DFT results

GGA-PBEsol run on Nb2O5 (I4/mmm) finished: formation energy = -2.6 eV per atom [measured: Nb2O5 (Ta2O5 type): formation enthalpy = -1904 kJ/mol (298 K)]